{"formula": "In3GaSe4", "sg": "P3m1", "xc": "LDA", "remark": "doubtful: it includes the strain energy of another functional's geometry", "ΔEf [eV/atom]": -0.47}
{"formula": "SiO2", "sg": "C2/c", "xc": "PW91", "remark": "doubtful", "hole eff. mass (directional harmonic avg.) [m0]": 2.610}
{"formula": "cubic RbCdF3", "sg": "Pm-3m", "xc": "PBE+D4", "effective mass of electrons [m0]": 0.43}
{"formula": "MgPbO2", "sg": "P4mm", "case": "on the lattice of MgSnO2", "xc": "rev-vdW-DF2", "hole eff. mass (directional harmonic avg.) [m0]": 1.092}
{"formula": "Ca3SbPO8", "sg": "R3m", "xc": "SevenNet-0 (machine-learned potential)", "volume per atom [Å^3/atom]": 13.6}
{"formula": "Li2TiF6", "sg": "P42/mnm", "case": "-1.5% uniaxial strain along [100]", "xc": "r²SCAN", "total (electronic + ionic) dielectric constant": 8.4}
{"formula": "Sr5NiCr4O14", "sg": "C2/m", "xc": "r²SCAN", "highest spin magnetic moment among all atomic sites [Bohr magnetons]": 2.720}
{"formula": "HfZrO4", "sg": "P-4m2", "case": "uniaxially strained by +3% along [110], zero transverse strain", "xc": "SCAN", "calculated min. direct gap [eV]": 4.594}
{"formula": "Tm2YFe13B2", "sg": "P6/mmm", "xc": "GGA-PBE", "unit cell dimension a [Å]": 5.006, "lattice parameter c [Å]": 10.99}
{"formula": "MgZnO2", "sg": "P-4m2", "xc": "GGA-PBE", "total (electronic + ionic) dielectric constant": 7.7}
{"formula": "BaSrZr2O6", "sg": "Amm2", "case": "ε_biax = +1% in the (001) plane", "xc": "rigid-ion Morse (force field)", "remark": "doubtful", "strain energy per atom [meV per atom]": 2.995, "direction-averaged in-plane stress σip (positive for tension) [GPa]": 3.237}
{"formula": "Ga2Al5P2As5", "sg": "R3m", "case": "-4.5% uniaxial strain along [1-100]", "xc": "PET-MAD-S 1.6 (machine-learned potential)", "strain energy per atom [meV per atom]": 15.85, "σ (uniaxial, tension positive) [GPa]": -5.047}